Simulation summary

bare Mo(110) surface, P atom (bonded to 3 O and C) of intact adsorbed BuPO3H2, surface coverage 0.65 nm⁻² by PBEsol ΔSCF on r²SCAN+rVV10 geometries (remark: not checked against measurements) => core-level P 2p3/2 binding-energy shift (relative to P bonded to 3 O and C in gaseous BuPO3H2, after adding the adsorbate-free surface's work function) -0.20 eV
bare (110) face of GaAs, P atom (bonded to 3 H, and to Ga of the surface) of intact adsorbed PH3, surface coverage 0.74 nm⁻² by r²SCAN ΔSCF on r²SCAN+rVV10 geometries (remark: not checked against measurements) => P 2p3/2 core-level shift with respect to P bound to 3 H atoms in gaseous PH3 -0.62 eV, initial-state component of the P 2p3/2 binding energy shift with respect to P coordinated by 3 H atoms in gaseous PH3 1.95 eV, final-state relaxation contribution to the P 2p3/2 chemical shift from phosphorus bonded to 3 hydrogen atoms in the free PH3 molecule -2.57 eV